At the HSE06 ΔSCF level, a Si atom (bonded to 2 O at 1.65 to 1.67 Å and 2 Si at 2.33 to 2.45 Å; 4.3 Å from the defect's centre; 0.4 Å into the amorphous SiO2 from the interface) at interstitial H (charge -1; 3.1 Å into the Si from the interface) in a stack of SiO2/Si(001) (model 2) (remark: atoms' shifts narrowly missed their lab check; one small model of the interface; the frozen core made Si's shifts 12% too large in test molecules) shows a Si 2p core-level shift relative to the same atom in the defect-free structure of -0.43 eV.